First-principles data

rev-vdW-DF2 with HSE06 band edges predicts that Li(Zn) in ZnInGaO4 (space group R3m, no. 160) (Δμ_i = 0 for all elements, relative to the elemental phases) (remark: not checked against measurements) has a defect formation enthalpy with the Fermi energy at midgap of 0.50 eV and a favoured charge state with the Fermi energy at the middle of the band gap of -1 e.

r²SCAN with HSE06 band edges predicts that interstitial H in monoclinic ZrO2 (space group P21/c) (with the pure elements as reservoirs) (remark: a lower state may be missing; not checked against measurements) has a defect formation enthalpy with the Fermi energy at midgap of -0.05 eV and a favoured charge state with the Fermi energy at the middle of the band gap of 1 e.

rev-vdW-DF2 with HSE06 band edges predicts that Sr on Si's site in beta-Si3N4 (space group P63/m) (with the pure elements as reservoirs) (remark: not converged with the cell's size; not checked against measurements) has a defect formation enthalpy with the Fermi energy at midgap of 4.13 eV and a favoured charge state with the Fermi energy at the middle of the band gap of -2 e.

HSE06 predicts that Ga(Al) in wurtzite AlN (space group P6_3mc, no. 186) (Δμ_i = 0 for all elements, relative to the elemental phases) (remark: not checked against measurements) has a defect formation enthalpy with the Fermi energy at midgap of 1.93 eV, a favoured charge state with the Fermi energy at the middle of the band gap of 0.00 e and a defect formation energy at the valence band maximum (q = 0) of 1.93 eV.

rev-vdW-DF2 with HSE06 band edges predicts that H on S's site in 2H-MoS2 (space group P63/mmc) (with the pure elements as reservoirs) (remark: not checked against measurements) has a defect formation enthalpy with the Fermi energy at midgap of 2.78 eV and a favoured charge state with the Fermi energy at the middle of the band gap of 0.00 e.

rev-vdW-DF2 with HSE06 band edges gives Mn(i) in zinc-blende GaAs (Δμ_i = 0 for all elements, relative to the elemental phases) (remark: a lower state may be missing; not checked against measurements) a defect formation enthalpy with the Fermi energy at midgap of 2.17 eV and a favoured charge state with the Fermi energy at the middle of the band gap of 2 e.

rev-vdW-DF2 with HSE06 band edges predicts that Si(Al) in Y3Al5O12 garnet (at the 24d position, 4 × O at ⟨d⟩ = 1.77 Å, all Δμ = 0 relative to the elements) (remark: not checked against measurements) has a defect formation enthalpy with the Fermi energy at midgap of 0.01 eV and a favoured charge state with the Fermi energy at the middle of the band gap of 1 e.

HSE06 gives Sb(Ga) in alpha-Ga2O3 (Δμ_i = 0 for all elements, relative to the elemental phases) (remark: not checked against measurements) a defect formation enthalpy with the Fermi energy at midgap of 1.23 eV, a favoured charge state with the Fermi energy at the middle of the band gap of 2 e, a defect formation energy at the valence band maximum (q = +2) of -3.40 eV and a defect formation energy at the valence band maximum (q = 0) of 4.38 eV.

HSE06 predicts that Ca on Zr's site in PbZrO3 (space group Pbam) (with the pure elements as reservoirs) (remark: a hybrid suits this metal reservoir poorly; not checked against measurements) has a defect formation enthalpy with the Fermi energy at midgap of 3.35 eV, a favoured charge state with the Fermi energy at the middle of the band gap of -2 e, a defect formation energy at the valence band maximum (q = 0) of 5.85 eV and a defect formation energy at the valence band maximum (q = -2) of 7.23 eV.

rev-vdW-DF2 with HSE06 band edges predicts that P on Te's site in trigonal Te (space group P3121) (with the pure elements as reservoirs) (remark: an unsure finite-size correction; not checked against measurements) has a defect formation enthalpy with the Fermi energy at midgap of 0.77 eV and a favoured charge state with the Fermi energy at the middle of the band gap of -1 e.

rev-vdW-DF2 with HSE06 band edges predicts that In on Sr's site in Aurivillius-phase SrBi2Ta2O9 (space group Cmc21) (with the pure elements as reservoirs) (remark: not checked against measurements) has a defect formation enthalpy with the Fermi energy at midgap of 4.35 eV and a favoured charge state with the Fermi energy at the middle of the band gap of 1 e.

HSE06 predicts that Ta(i) in diamond cubic Si (space group Fd-3m, no. 227) (Δμ_i = 0 for all elements, relative to the elemental phases) (remark: a lower state may be missing; a hybrid suits this metal reservoir poorly; not checked against measurements) has a defect formation enthalpy with the Fermi energy at midgap of 3.07 eV, a favoured charge state with the Fermi energy at the middle of the band gap of 0.00 e, a defect formation energy at the valence band maximum (q = +2) of 2.18 eV, a defect formation energy at the valence band maximum (q = +1) of 2.52 eV, a defect formation energy at the valence band maximum (q = 0) of 3.07 eV and a defect formation energy at the valence band maximum (q = -1) of 4.09 eV.

HSE06 gives F(i) in bixbyite Sc2O3 (Δμ_i = 0 for all elements, relative to the elemental phases) (remark: a lower state may be missing; not checked against measurements) a defect formation enthalpy with the Fermi energy at midgap of -2.32 eV, a favoured charge state with the Fermi energy at the middle of the band gap of -1 e and a defect formation energy at the valence band maximum (q = -1) of 0.54 eV.

HSE06 gives Ag(Si) in zinc-blende GeSi (Δμ_i = 0 for all elements, relative to the elemental phases) (remark: not checked against measurements) a defect formation enthalpy with the Fermi energy at midgap of 2.57 eV, a favoured charge state with the Fermi energy at the middle of the band gap of 0.00 e, a defect formation energy at the valence band maximum (q = +1) of 2.33 eV, a defect formation energy at the valence band maximum (q = 0) of 2.57 eV, a defect formation energy at the valence band maximum (q = -1) of 3.18 eV and a defect formation energy at the valence band maximum (q = -2) of 4.13 eV.

r²SCAN with HSE06 band edges gives Si on Zn's site in Zn2SnO4 (space group P4122) (on the 4c site with 4 O neighbours at a mean 1.99 Å, with the pure elements as reservoirs) (remark: not checked against measurements) a defect formation enthalpy with the Fermi energy at midgap of -4.22 eV and a favoured charge state with the Fermi energy at the middle of the band gap of 2 e.

HSE06 predicts that Cl(N) in anosovite-type Ta3N5 (occupying 8f with 3 Ta neighbours averaging 2.01 Å, pure elements as chemical-potential references) (remark: not checked against measurements) has a defect formation enthalpy with the Fermi energy at midgap of -0.52 eV, a favoured charge state with the Fermi energy at the middle of the band gap of 2 e and a defect formation energy at the valence band maximum (q = +2) of -2.79 eV.

rev-vdW-DF2 with HSE06 band edges predicts that Co(Ga) in zinc-blende GaSb (Δμ_i = 0 for all elements, relative to the elemental phases) (remark: an unsure finite-size correction; not checked against measurements) has a defect formation enthalpy with the Fermi energy at midgap of 1.38 eV and a favoured charge state with the Fermi energy at the middle of the band gap of -1 e.

HSE06 predicts that Sn(Ga) in wurtzite GaN (space group P6_3mc, no. 186) (Δμ_i = 0 for all elements, relative to the elemental phases) (remark: not checked against measurements) has a defect formation enthalpy with the Fermi energy at midgap of 1.56 eV, a favoured charge state with the Fermi energy at the middle of the band gap of 1 e and a defect formation energy at the valence band maximum (q = +1) of -0.05 eV.

HSE06 gives In on Cd's site in wurtzite CdS (space group P63mc) (with the pure elements as reservoirs) (remark: not checked against measurements) a defect formation enthalpy with the Fermi energy at midgap of -0.34 eV, a favoured charge state with the Fermi energy at the middle of the band gap of 1 e and a defect formation energy at the valence band maximum (q = +1) of -1.46 eV.

rev-vdW-DF2 with HSE06 band edges gives W(B) in h-BN (Δμ_i = 0 for all elements, relative to the elemental phases) (remark: not converged with the cell's size; not checked against measurements) a defect formation enthalpy with the Fermi energy at midgap of 7.79 eV and a favoured charge state with the Fermi energy at the middle of the band gap of 1 e.

rev-vdW-DF2 with HSE06 band edges gives P on O's site in cubic Y2O3 (space group Ia-3) (with the pure elements as reservoirs) (remark: not checked against measurements) a defect formation enthalpy with the Fermi energy at midgap of 6.68 eV and a favoured charge state with the Fermi energy at the middle of the band gap of 1 e.

r²SCAN with HSE06 band edges gives Cr(Al) in CuAu-ordered GaAlAs2 (space group P-4m2, no. 115) (ordered alloy, elemental reference states for all atomic chemical potentials) (remark: not checked against measurements) a defect formation enthalpy with the Fermi energy at midgap of 1.91 eV and a favoured charge state with the Fermi energy at the middle of the band gap of 0.00 e.

rev-vdW-DF2 with HSE06 band edges predicts that Y on Si's site in Si2ON2 (space group Cmc21) (with the pure elements as reservoirs) (remark: not converged with the cell's size; not checked against measurements) has a defect formation enthalpy with the Fermi energy at midgap of 1.01 eV and a favoured charge state with the Fermi energy at the middle of the band gap of -1 e.

r²SCAN+rVV10 with HSE06 band edges predicts that Sb on Ge's site in alpha-GeTe (space group R3m) (with the pure elements as reservoirs) (remark: not checked against measurements) has a defect formation enthalpy with the Fermi energy at midgap of 0.37 eV and a favoured charge state with the Fermi energy at the middle of the band gap of 1 e.

rev-vdW-DF2 with HSE06 band edges gives Ru(C) in 4H-SiC (substitutional 2a site bonded to 4 Si, mean bond length at the site 1.89 Å, atoms exchanged with the pure elemental phases) (remark: not converged with the cell's size; not checked against measurements) a defect formation enthalpy with the Fermi energy at midgap of 5.12 eV and a favoured charge state with the Fermi energy at the middle of the band gap of 0.00 e.

r²SCAN with HSE06 band edges predicts that Sc(Ta) in B-Ta2O5 (space group C2/c, no. 15) (Δμ_i = 0 for all elements, relative to the elemental phases) (remark: not checked against measurements) has a defect formation enthalpy with the Fermi energy at midgap of 1.00 eV and a favoured charge state with the Fermi energy at the middle of the band gap of -2 e.

HSE06 gives interstitial Al in HfZrO4 (space group P-1) (an ordered alloy, with the pure elements as reservoirs) (remark: a lower state may be missing; not checked against measurements) a defect formation enthalpy with the Fermi energy at midgap of -1.13 eV, a favoured charge state with the Fermi energy at the middle of the band gap of 3 e, a defect formation energy at the valence band maximum (q = +3) of -9.31 eV and a defect formation energy at the valence band maximum (q = +1) of -0.46 eV.

HSE06 gives Ba(Ce) in ceria (CeO2) (Δμ_i = 0 for all elements, relative to the elemental phases) (remark: a hybrid suits this metal reservoir poorly; not checked against measurements) a defect formation enthalpy with the Fermi energy at midgap of 6.79 eV, a favoured charge state with the Fermi energy at the middle of the band gap of -2 e, a defect formation energy at the valence band maximum (q = +2) of 5.25 eV, a defect formation energy at the valence band maximum (q = 0) of 7.64 eV and a defect formation energy at the valence band maximum (q = -2) of 10.42 eV.

r²SCAN+rVV10 with HSE06 band edges predicts that Ni(i) in ZnTe (space group F-43m, no. 216) (Δμ_i = 0 for all elements, relative to the elemental phases) (remark: a lower state may be missing; not checked against measurements) has a defect formation enthalpy with the Fermi energy at midgap of 1.77 eV and a favoured charge state with the Fermi energy at the middle of the band gap of 0.00 e.

r²SCAN with HSE06 band edges predicts that Co on Pb's site in tetragonal PbTiO3 (space group P4mm) (with the pure elements as reservoirs) (remark: not checked against measurements) has a defect formation enthalpy with the Fermi energy at midgap of 1.28 eV and a favoured charge state with the Fermi energy at the middle of the band gap of 0.00 e.

rev-vdW-DF2 with HSE06 band edges predicts that Ru(i) in cubic CaF2 (Δμ_i = 0 for all elements, relative to the elemental phases) (remark: a lower state may be missing; not checked against measurements) has a defect formation enthalpy with the Fermi energy at midgap of 6.18 eV and a favoured charge state with the Fermi energy at the middle of the band gap of 1 e.

rev-vdW-DF2 with HSE06 band edges gives Na on Mg's site in MgAl2O4 spinel (space group Fd-3m) (with the pure elements as reservoirs) (remark: not checked against measurements) a defect formation enthalpy with the Fermi energy at midgap of 3.37 eV and a favoured charge state with the Fermi energy at the middle of the band gap of -1 e.